Simulation summary

Within HSE06 on r²SCAN+rVV10 geometries, a free-standing (001) film of 6 cation layers cut from polar orthorhombic (Pca21) HfO2 (polar axis c, 1×2 cell, with 1 × (O²⁻ added on the positive face and O²⁻ taken off on the negative face) per 52 Å² cell) (remark: not checked against measurements; the k-mesh can miss a band edge) is found to have an ionization potential (IP) on the positive-polarization side of 8.34 eV, an ionization potential of the negatively polarized surface of 8.83 eV, an electron affinity χ of the positively poled surface of 3.06 eV, an electron affinity E_vac − EC on the side with negative bound polarization charge of 3.55 eV and a computed energy band gap (counting any surface states) of 5.28 eV.